{"formula": "In2HgSeS3", "sg": "P21/m", "xc": "r2SCAN+rVV10", "volumetric mass density [g/cm^3]": 5.61, "E_compound − E_competing phases [meV/atom]": 44, "cohesion energy [eV atom⁻¹]": 3.16}
{"formula": "Mn6Ge11O28", "sg": "P-1", "xc": "r2SCAN+U+rVV10", "volumetric mass density [g/cm^3]": 5.41, "E_compound − E_competing phases [meV/atom]": 41}
{"formula": "magnesium molybdenum sulfide (MgMo2S4)", "sg": "P-1", "xc": "DFT-r2SCAN", "volumetric mass density [g/cm^3]": 4.69, "E_compound − E_competing phases [meV/atom]": 34, "cohesion energy [eV atom⁻¹]": 4.61}
{"formula": "BiLa2O3Br3", "sg": "Pmmn", "xc": "DFT-r2SCAN", "volumetric mass density [g/cm^3]": 6.43, "cohesion energy [eV atom⁻¹]": 5.13}
{"formula": "Ag2ZnO2", "sg": "C2/c", "xc": "DFT-r2SCAN", "volumetric mass density [g/cm^3]": 6.26, "E_compound − E_competing phases [meV/atom]": 98, "cohesion energy [eV atom⁻¹]": 3.22}
{"formula": "calcium oxide (CaO6)", "sg": "C2/m", "xc": "DFT-r2SCAN", "volumetric mass density [g/cm^3]": 2.43, "cohesion energy [eV atom⁻¹]": 3.46}
{"formula": "Tl2ZnFeC6N6", "sg": "Fm-3m", "xc": "r2SCAN+rVV10", "volumetric mass density [g/cm^3]": 4.23, "E_compound − E_competing phases [meV/atom]": 193, "cohesion energy [eV atom⁻¹]": 5.27}
{"formula": "perovskite calcium metaplumbate", "xc": "DFT-r2SCAN", "volumetric mass density [g/cm^3]": 7.17, "E_compound − E_competing phases [meV/atom]": 17, "cohesion energy [eV atom⁻¹]": 4.63}
{"formula": "neptunium iridium germanide (NpIr2Ge2)", "sg": "I4/mmm", "xc": "DFT-r2SCAN", "volumetric mass density [g/cm^3]": 14.13, "cohesion energy [eV atom⁻¹]": 5.99, "D(EF) [per eV per atom]": 0.424}
{"formula": "silver bismuth copper selenide (AgBi2CuSe4)", "sg": "Imma", "xc": "DFT-r2SCAN", "volumetric mass density [g/cm^3]": 7.94, "E_compound − E_competing phases [meV/atom]": 74, "cohesion energy [eV atom⁻¹]": 2.93}
{"formula": "GeTa3Te6", "sg": "Cmc21", "xc": "DFT-PBE", "volumetric mass density [g/cm^3]": 7.90, "E_compound − E_competing phases [meV/atom]": 2, "cohesion energy [eV atom⁻¹]": 4.63, "D(EF) [per eV per atom]": 0.47}
{"formula": "LiAuF6 (lithium hexafluoroaurate)", "sg": "R-3", "xc": "DFT-r2SCAN", "volumetric mass density [g/cm^3]": 5.43, "E_compound − E_competing phases [meV/atom]": -121, "cohesion energy [eV atom⁻¹]": 2.92}
{"formula": "K2CuCrF6", "sg": "Fm-3m", "xc": "r2SCAN+U", "volumetric mass density [g/cm^3]": 3.76, "E_compound − E_competing phases [meV/atom]": 46}
{"formula": "PbAl2O4 (lead aluminate)", "sg": "Ama2", "xc": "r2SCAN+rVV10", "volumetric mass density [g/cm^3]": 5.50, "E_compound − E_competing phases [meV/atom]": 28, "cohesion energy [eV atom⁻¹]": 5.88, "expt.": "PbAl2O4 (P21): density 5640 kg/m³"}
{"formula": "HfMn2B4", "sg": "Immm", "xc": "DFT-r2SCAN", "volumetric mass density [g/cm^3]": 8.53, "cohesion energy [eV atom⁻¹]": 6.00, "D(EF) [per eV per atom]": 0.27}
{"formula": "Li2RhBi", "sg": "F-43m", "xc": "DFT-r2SCAN", "volumetric mass density [g/cm^3]": 8.28, "E_compound − E_competing phases [meV/atom]": 62, "cohesion energy [eV atom⁻¹]": 3.12, "D(EF) [per eV per atom]": 0.46}